formula; space group; system; theory; remark; result
HfTiNbSn; -; (110) film, about 12 Å thick, with In for the outermost Sn; HSE12+SOC; -; near-Fermi-level density of states (DOS, window half-width ≈ 0.2 eV) 0.619 states/eV per atom
Ir4NbSn7; #227; far pair; PBEsol; doubtful; "near-Fermi-level density of states (DOS, window half-width ≈ 0.4 eV) 0.438 states/eV per atom; defect–defect interaction energy (negative if attractive) 0.529 eV"
Mg6ZnAl; #12; Sn atom occupying a Zn lattice site (SnZn), 1 in 4; optB88-vdW; -; near-Fermi-level density of states (DOS, window half-width ≈ 0.4 eV) 0.380 states/eV per atom
Nb3Si2; #127; -; r2SCAN-L; -; near-Fermi-level density of states (DOS, window half-width ≈ 0.4 eV) 0.577 states/eV per atom
Ti4Mo3(110); #12; 8.0 Å film; MS-PBEl; -; work function Φ 3.3 eV
fluorite-type NpH2; -; -; HSE06; not the ground state; magnetization M 1.2 μ_B/atom
MgZn2HgSeTe3; #6; -; MACE-MPA-0 (machine-learned potential); -; "G_VRH 16.78 GPa; Young's modulus (Voigt–Reuss–Hill average) 44.27 GPa; highest phonon frequency at q = 0 for the cell used in the calculation 249.4 cm⁻¹; ΔE_mix vs. Pmm2 MgZn3SeTe3 and Pmm2 MgHg3SeTe3 4.881 meV per atom; isotropic Poisson ratio (VRH) 0.319; longitudinal wave velocity of the polycrystalline aggregate 3.395 km/s"
Ga8N7P; #8; neutral Ga vacancy (VGa) (site 5 of 6), 32-atom cell; DD-r2SCANH; doubtful: the moment doesn't fit the electron count, so bands are partly filled on this k-mesh; "calculated max. energy gap near EF 1.181 eV; calculated energy of the lowest unoccupied state relative to the highest occupied state 0.000 eV; net spin magnetization integrated over the cell 2 μB; maximum site-projected spin moment 0.498 μB"
face-centered cubic Au; -; -; vdW-DF2; -; near-Fermi-level density of states (DOS, window half-width ≈ 0.4 eV) 0.287 states/eV per atom
Hf2Mn3Ga; #166; Sc atom occupying a Hf lattice site (ScHf), 1 in 8; PET-MAD-S 1.6 (machine-learned potential); -; substitution energy E_sub 0.3 eV
BaHfAs2(11-20); #166; 4.0 Å film; HSE06; doubtful: it includes the strain energy of another functional's geometry; surface energy per unit area 0.5 J m-2
ZrNbNiP; P21/m; (010) surface, 8.9 Å film; LDA; -; work function Φ 4.1 eV
W2ReO9; #65; neutral O vacancy (VO) (site 2 of 4), 24-atom cell, from the pure elements; r2SCAN; -; formation enthalpy 4.4 eV
ZrSnMoSe6; #163; -; HSE06; doubtful: it includes the strain energy of another functional's geometry; ΔHf -0.7 eV/atom
ZrS; #129; -; MS0; -; near-Fermi-level density of states (DOS, window half-width ≈ 0.4 eV) 0.562 states/eV per atom
VPt3Se6Te2; P-3m1; -; HSE06; -; maximum site-projected spin moment 1.923 μB